Compound, Case, Functional, Remark, Result
free-standing (001) slab of polar orthorhombic (Pca21) ZrO₂ with 6 cation layers, "polar axis c, with 2 × (O added as a peroxide) on each face per 27 Å² cell, faces named by its polarization as cut", r2SCAN on r2SCAN+rVV10 geometries, "not checked against measurements; the film left that phase as it relaxed, and what it became depends on the search", "surface excess energy per unit area relative to the parent crystal and gaseous O₂ at 0 K, averaged over both sides 1.816 J m-2; excess energy over the bulk monoclinic (P21/c) polymorph and free O₂ molecules at 0 K 554.1 meV per cation; vacuum level (VL) offset of the +P face with respect to the −P face -0.01 eV"
free-standing (001) slab of polar orthorhombic (Pca21) Hf₀.₅Zr₀.₅O₂ with 6 cation layers, "polar axis along c, alternating Hf/Zr layers, uptake of 1 H₂O per 26 Å² on each face, face polarity labels taken from the as-cut slab", LDA on r2SCAN+rVV10 geometries, "not checked against measurements; the film left that phase as it relaxed, and what it became depends on the search", "surface excess energy per unit area relative to the parent crystal and gaseous H₂O at 0 K, averaged over both sides 0.530 J m-2; excess energy over the bulk monoclinic (P21/c) polymorph and free H₂O molecules at 0 K 189.6 meV per cation"
a free-standing (111) film of 2 cation layers cut from polar orthorhombic (Pca21) HfO2, "polar axis c, with 4 × (O replaced by 2 F) on each face per 45 Å² cell, faces named by its polarization as cut", r2SCAN on r2SCAN+rVV10 geometries, "not checked against measurements; the film left that phase as it relaxed, and what it became depends on the search; the phase may yet survive in DFT", "area-normalized excess energy ΔE/2A (average of both faces, relative to the crystal and free HF and H₂O at 0 K) -1.118 J m-2; relative energy (references: monoclinic P21/c bulk, free HF and free H₂O, 0 K) -722.1 meV per cation; oxygen-to-fluorine substitution energy of the bare film per O replaced by 2 F (reactant HF, byproduct H₂O, negative if favorable) -1.739 eV; vacuum level (VL) offset of the +P face with respect to the −P face -0.26 eV"